Computed values

Within r2SCAN, a Mo-on-Ga substitution in cubic Al3GaP4 in P-43m (an ordered alloy) is found to have a Mo–P nearest-neighbour bond length for charge +1 of 2.40 Å, a displacement of Mo from the lattice site in charge state +1 of 0.01 Å, a Mo–P nearest-neighbour bond length for charge -1 of 2.37 Å and a displacement of Mo from the lattice site in charge state -1 of 0.00 Å.